Simulation summary

DFT (r2SCAN) gives Y$_{4}$GaN$_{5}$ [Pmn2$_{1}$] a net moment of 0.00 μB per atom.
r2SCAN+rVV10 predicts that the (101) surface of TiMoCo2Ge2 [I-42d] (no spin) has a surface energy of 2.95 J/m².
DFT (r2SCAN) gives anti-PbO-type cobalt(II) selenide a density of 5.92 g/cm³, an energy above competing phases of 94 meV/atom, a cohesive energy of 3.84 eV/atom and a states at Fermi level of 0.78 per eV per atom. In experiments on CoSe (B8, P63/mmc), the density is 7.647 g/cm³. In experiments on CoSe (P63/mmc), the cohesive energy is 721 kJ/mol (heats of formation).
r2SCAN+U predicts that Ba$_{4}$Mo$_{2}$TcO$_{12}$ [R$\bar{3}$m] has a net moment of 0.00 μB per atom.
PBEsol+DMFT at 600 K with a fixed double counting, paramagnetic gives Ti$_{2}$MnCo [Fm$\bar{3}$m] (double counting: fixed, bands: pbesol, kelvin: 600) a paramagnet's gap by DMFT of 0.0 eV, a mass enhancement by DMFT of 1.34, an electronic heat capacity coefficient γ by DMFT, per formula unit of 6.4 mJ/(mol K²), a lasting local moment by DMFT of 0.18 μB and a largest instantaneous local moment along one axis by DMFT of 1.81 μB.
hybrid DFT (HSE06) predicts that MgSi$_{2}$B$_{12}$ [Cmc2$_{1}$] has a computed band gap of 2.59 eV.
PET-OMat, harmonic, on a structure that the potential relaxed and DFT didn't gives NiSi$_{2}$S$_{5}$ [Pnma] a lowest optical phonon at Γ (negative if imaginary) by a learned potential of 3 cm⁻¹, a highest phonon at Γ without the LO shift by a learned potential of 610 cm⁻¹, a lowest phonon among the waves that double the cell (negative if imaginary) by a learned potential of 0 cm⁻¹ and a top of the phonon spectrum by a learned potential of 610 cm⁻¹.
DFT (r2SCAN) predicts that Ba$_{2}$La$_{2}$NiAs$_{4}$ [Pm] has a volume of 30.2 Å³ per atom.